PBEsol on r2SCAN+rVV10 geometries gives a slab model of the tetragonal Hf$_{0.5}$Zr$_{0.5}$O$_{2}$ (101) surface (P42/nmc, free-standing, 6 cation layers) (indexed on a 3.6 × 3.6 × 5.2 Å cell, Hf and Zr in alternate planes, bare, doped with 2 N for O and 1 O vacancy per 45 Å² cell, dopants in the second cation layer) (remark: not checked against measurements; the doped film is only metastable) an energy to dissolve nitrogen, consuming NH$_{3}$ and producing H$_{2}$O of 2.094 eV per N and a change in vacuum-level discontinuity on dopant incorporation (surface near the dopants minus remote surface) of -0.95 eV. r2SCAN+rVV10 predicts that a slab model of the tetragonal HfO$_{2}$ (101) surface (P42/nmc, free-standing, 6 cation layers) (indexed on a 3.6 × 3.6 × 5.2 Å cell, bare, doped with 2 N for O and 1 O vacancy per 45 Å² cell, dopants in the outermost cation layer) (remark: not checked against measurements; the doped film is only metastable) has an energy to dissolve nitrogen, consuming NH$_{3}$ and producing H$_{2}$O of 2.692 eV per N and a change in vacuum-level discontinuity on dopant incorporation (surface near the dopants minus remote surface) of 0.30 eV. LDA on r2SCAN+rVV10 geometries predicts that a polar o-phase (Pca21) ZrO$_{2}$ (100) film with 6 layers of metal ions and vacuum on both sides (polar axis c, 1×2 cell, bare, doped with 2 N for O and 1 O vacancy per 51 Å² cell, dopants in the middle layers) (remark: not checked against measurements; the doped film is only metastable) has an energy to dissolve nitrogen, consuming NH$_{3}$ and producing H$_{2}$O of 3.098 eV per N and a magnitude of the doping-induced change in the vacuum-level step of 0.13 eV.